Simulation summary

compound	system	functional	remark	result
bare Si(100), with buckled dimers (p(2×2))	reaction Ge2H6 → GeH2(GeH3)* + H*, 1.18 nm² cell, gas at 10 Pa	transition-state theory on optB88-vdW//r²SCAN+rVV10	r2SCAN+rVV10 missed its lab check on sticking probabilities; a lower path may exist; with estimated vibrations	Arrhenius E_a of the reaction from the adsorbed state at 250 °C 0.30 eV; log10 of the rate constant from the adsorbed state in s⁻¹ at 250 °C 11.1; log10 of the back-reaction rate constant in s⁻¹ at 250 °C -5.1; log10 of the reaction probability at 250 °C 0.0
methyl-terminated amorphous SiO₂ with residual OH (2.8 Si-CH₃ and 1.4 OH per nm²), a model of SiOCH	reaction O-H* + BuCN → O-(BuCN·H)* (BuCN = pentanenitrile), 1.45 nm² cell, gas at 10 Pa	transition-state theory on HSE06-D3(BJ)//r²SCAN+rVV10	r2SCAN+rVV10 missed its lab check on sticking probabilities; one patch of a glass that a learned potential made; the slab may have a lower form	Arrhenius E_a of the reaction from the adsorbed state at 250 °C 2.22 eV; log10 of the rate constant from the adsorbed state in s⁻¹ at 250 °C -9.0; log10 of the back-reaction rate constant in s⁻¹ at 250 °C -5.4; lg(r_f / s⁻¹) per site, reverse reaction excluded, T = 250 °C -13.6
amorphous Ta₂O₅ with 4.7×10¹⁴ OH/cm²	reaction MoCl5 → MoCl4* + Cl* at a full inhibitor layer of acetylacetone (enol) (bound by Hacac + OH* → C5H7O2* + H2O; 3.1 per nm²), 1.27 nm² cell, gas at 10 Pa	transition-state theory on HSE06-D3(BJ)//r²SCAN+rVV10	not checked against measurements; from a constrained structure, not a true saddle; one patch of a glass that a learned potential made; other bonds change too; the slab has a lower form; with estimated vibrations	Arrhenius E_a of the reaction from the adsorbed state at 400 °C 0.50 eV; log10 of the rate constant from the adsorbed state in s⁻¹ at 400 °C 9.4; lg(r_f / s⁻¹) per site, reverse reaction excluded, T = 400 °C 3.6
amorphous Si₃N₄ film surface with NH₂ and NH site densities of 4.3 and 4.3 nm⁻², respectively	reaction Ru(chd)(CO)3 → Ru(chd)(CO)2* + CO (Ru(chd)(CO)3 = tricarbonyl(1,3-cyclohexadiene)ruthenium) at a full inhibitor layer of butanal (bound by butanal → C4H8O*; 0.9 per nm²), 1.16 nm² cell, gas at 10 Pa	transition-state theory on r²SCAN+rVV10	not checked against measurements; an unconfirmed saddle; its edge-sharing tetrahedra may be unusually reactive; one patch of a glass that a learned potential made; the slab has a lower form; with estimated vibrations	Arrhenius E_a of the reaction from the adsorbed state at 250 °C 1.58 eV; log10(A / s⁻¹) for the reaction from the adsorbed state at 250 °C 13.1; log10 of the rate constant from the adsorbed state in s⁻¹ at 250 °C -2.1; log10 of the back-reaction rate constant in s⁻¹ at 250 °C 5.8; log10 of the reaction probability at 250 °C -13.4
W(110) (clean surface)	reaction ZrCl4 → ZrCl3* + Cl* at a full inhibitor layer of (dimethylamino)trimethylsilane (bound by SiMe3(NMe2) → SiC5H14N* + ½ H2; 2.0 per nm²), less one molecule per cell,, 1.48 nm² cell, gas at 10 Pa	transition-state theory on r²SCAN+rVV10	not checked against measurements; with estimated vibrations	Arrhenius E_a of the reaction from the adsorbed state at 250 °C 0.41 eV; log10(A / s⁻¹) for the reaction from the adsorbed state at 250 °C 13.1; log10 of the rate constant from the adsorbed state in s⁻¹ at 250 °C 9.2; log10 of the back-reaction rate constant in s⁻¹ at 250 °C 12.7; lg(r_f / s⁻¹) per site, reverse reaction excluded, T = 250 °C 4.2
amorphous HfO2 with 6.7 OH per nm²	reaction O-H* + HfCl4 → O-HfCl3* + HCl at a full inhibitor layer of 3-hexyne (bound by hexyne + H* → C6H11*; 2.5 per nm²), 1.19 nm² cell, gas at 10 Pa	transition-state theory on rev-vdW-DF2//r²SCAN+rVV10	not checked against measurements; includes a rearrangement of the surface; one patch of a glass that a learned potential made; with estimated vibrations	Arrhenius E_a of the reaction from the adsorbed state at 250 °C 0.99 eV; log10 of the rate constant from the adsorbed state in s⁻¹ at 250 °C 3.6; log10 of the back-reaction rate constant in s⁻¹ at 250 °C 10.4; log10 of the reaction probability at 250 °C -4.0
amorphous Al2O3 with 7.2 OH per nm²	reaction O-H* + AlMe3 → O-AlMe2* + CH4 (AlMe3 = trimethylaluminium) at a full inhibitor layer of acetic acid (bound by AcOH + OH* → C2H3O2* + H2O; 5.4 per nm²), less one molecule per cell,, 1.11 nm² cell, gas at 10 Pa	transition-state theory on rev-vdW-DF2//r²SCAN+rVV10	not checked against measurements; an unconfirmed saddle; one patch of a glass that a learned potential made; the reference layer relaxed to a lower form; the slab has a lower form; with estimated vibrations	Arrhenius E_a of the reaction from the adsorbed state at 250 °C 0.97 eV; log10 of the rate constant from the adsorbed state in s⁻¹ at 250 °C 3.7; log10 of the back-reaction rate constant in s⁻¹ at 250 °C -6.0; log10 of the reaction probability at 250 °C -3.9
clean TiN(100)	reaction WF6 → WF5* + F* at a full inhibitor layer of bis(dimethylamino)dimethylsilane (bound by SiMe2(NMe2)2 → SiC4H12N* + C2H6N*; 1.1 per nm²), 1.78 nm² cell, gas at 10 Pa	transition-state theory on optB88-vdW//r²SCAN+rVV10	not checked against measurements; with estimated vibrations	Arrhenius E_a of the reaction from the adsorbed state at 400 °C 0.71 eV; log10 of the rate constant from the adsorbed state in s⁻¹ at 400 °C 8.0; log10 of the back-reaction rate constant in s⁻¹ at 400 °C -0.4; log10 of the reaction probability at 400 °C 0.0
bare Cu(111)	reaction Hf(NO3)4 → HfN4O12* (with its ring open) at a full inhibitor layer of aniline (bound by aniline → C6H6N* + ½ H2; 5.4 per nm²), 1.48 nm² cell, gas at 10 Pa	transition-state theory on optB88-vdW//r²SCAN+rVV10	not checked against measurements; a surface atom is drawn up, over an unknown barrier; an unconfirmed saddle; its electronic state is in doubt; with estimated vibrations	Arrhenius E_a of the reaction from the adsorbed state at 250 °C 1.26 eV; log10 of the rate constant from the adsorbed state in s⁻¹ at 250 °C 0.9; log10 of the back-reaction rate constant in s⁻¹ at 250 °C 3.8; lg(r_f / s⁻¹) per site, reverse reaction excluded, T = 250 °C -7.4
Mo(110) (clean surface)	reaction [C6H5N]H* + MoCl5 → [C6H5N]MoCl4* + HCl at a full inhibitor layer of aniline (bound by aniline → C6H6N* + ½ H2; 2.6 per nm²), 1.54 nm² cell, gas at 10 Pa	transition-state theory on optB88-vdW//r²SCAN+rVV10	not checked against measurements; each molecule is taken to wait as the bound ion; the adsorbed precursor is ionized, so this holds only at about one per cell; with estimated vibrations	Arrhenius E_a of the reaction from the adsorbed state at 400 °C 1.49 eV; log10 of the rate constant from the adsorbed state in s⁻¹ at 400 °C 0.9
monoclinic ZrO₂(1̄11), hydroxylated (4.5 bridging OH per nm²)	reaction O-H* + HfCl4 → O-HfCl3* + HCl at a full inhibitor layer of bis(dimethylamino)dimethylsilane (bound by SiMe2(NMe2)2 + H* → SiC4H12N* + C2H7N; 2.3 per nm²), less one molecule per cell,, 1.33 nm² cell, gas at 10 Pa	transition-state theory on rev-vdW-DF2//r²SCAN+rVV10	not checked against measurements; with estimated vibrations	Arrhenius E_a of the reaction from the adsorbed state at 250 °C 1.01 eV; log10 of the rate constant from the adsorbed state in s⁻¹ at 250 °C 3.4; log10 of the back-reaction rate constant in s⁻¹ at 250 °C 7.6; E_a for desorption of the gaseous product (Arrhenius, 250 °C) 0.27 eV; common logarithm of k_des in s⁻¹ for the volatile product at 250 °C 12.6; log10 of the reaction probability at 250 °C 0.0
Ru(0001) (clean surface)	reaction [C2H3O2]* + HfCp2Cl2 → Cl* + [C2H3O2]Hf(C5H5)2Cl* (HfCp2Cl2 = dichlorobis(cyclopentadienyl)hafnium) at a full inhibitor layer of acetic acid (bound by AcOH → C2H3O2* + ½ H2; 7.6 per nm²), 1.57 nm² cell, gas at 10 Pa	transition-state theory on rev-vdW-DF2//r²SCAN+rVV10	not checked against measurements; from a constrained structure, not a true saddle; with estimated vibrations	Arrhenius E_a of the reaction from the adsorbed state at 250 °C 3.87 eV; log10 of the rate constant from the adsorbed state in s⁻¹ at 250 °C -25.7; log10 of the reaction probability at 250 °C -40.6
Co(0001) (clean surface)	reaction [C5H7O2]* + HfCl4 → Cl* + [C5H7O2]HfCl3* at a full inhibitor layer of acetylacetone (enol) (bound by Hacac → C5H7O2* + ½ H2; 2.7 per nm²), less one molecule per cell,, 1.47 nm² cell, gas at 10 Pa	transition-state theory on r²SCAN+rVV10	not checked against measurements; a higher saddle may lie on the way; from a constrained structure, not a true saddle; with estimated vibrations	Arrhenius E_a of the reaction from the adsorbed state at 250 °C 0.36 eV; log10(A / s⁻¹) for the reaction from the adsorbed state at 250 °C 13.1; log10 of the rate constant from the adsorbed state in s⁻¹ at 250 °C 9.6; log10 of the back-reaction rate constant in s⁻¹ at 250 °C 10.6; lg(r_f / s⁻¹) per site, reverse reaction excluded, T = 250 °C 4.1
amorphous InGaZnO₄ with 6.9×10¹⁴ OH/cm²	reaction O-H* + Hf(NMe2)4 → O-Hf(NMe2)3* + HNMe2 (Hf(NMe2)4 = tetrakis(dimethylamido)hafnium) at a full inhibitor layer of (dimethylamino)trimethylsilane (bound by SiMe3(NMe2) + H* → SiC3H9* + C2H7N; 3.4 per nm²), 1.16 nm² cell, gas at 10 Pa	transition-state theory on rev-vdW-DF2//r²SCAN+rVV10	not checked against measurements; a surface atom is drawn up, over an unknown barrier; an unconfirmed saddle; one patch of a glass that a learned potential made; the slab has a lower form; with estimated vibrations	Arrhenius E_a of the reaction from the adsorbed state at 250 °C 2.61 eV; log10 of the rate constant from the adsorbed state in s⁻¹ at 250 °C -15.6; log10 of the back-reaction rate constant in s⁻¹ at 250 °C 4.6; log10 of the reaction probability at 250 °C -30.4
amorphous TiO2 with 4.1 OH per nm²	reaction O-H* + HfCl4 → O-HfCl3* + HCl at a full inhibitor layer of acetylacetone (enol) (bound by Hacac + OH* → C5H7O2* + H2O; 2.0 per nm²), less one molecule per cell,, 1.46 nm² cell, gas at 10 Pa	transition-state theory on rev-vdW-DF2//r²SCAN+rVV10	not checked against measurements; one patch of a glass that a learned potential made; with estimated vibrations	Arrhenius E_a of the reaction from the adsorbed state at 250 °C 0.71 eV; log10 of the rate constant from the adsorbed state in s⁻¹ at 250 °C 6.3; log10 of the back-reaction rate constant in s⁻¹ at 250 °C 7.1; E_a for desorption of the gaseous product (Arrhenius, 250 °C) 0.33 eV; common logarithm of k_des in s⁻¹ for the volatile product at 250 °C 12.6; log10 of the reaction probability at 250 °C 0.0